Simulation summary

With HSE06, we obtain for a neutral Ga vacancy (site 1 of 4) in Ga2Al2As3Sb (Cm) (48-atom cell, from the pure elements) (remark: doubtful: it includes the strain energy of another functional's geometry) an E_f of 4.2 eV. Calculations on a neutral F interstitial in CrAuF6 (R-3) (32-atom cell, from the pure elements) with r2SCAN (remark: doubtful) yield an E_f of 0.1 eV. With PET-OMat-S (machine-learned potential), we obtain for Al3Ga2InN12Sc6 (P-1) an aggregate shear-wave velocity V_S of 4.747 km s⁻¹ and an elastic Debye temperature θ_D of 714.8 K. With PBEsol, we obtain for a (001) film of Rh2Ni3 (about 13 Å thick ({110} on the underlying cubic axes), with Pt for the outermost Ni) a vacuum work function of 5.6 eV.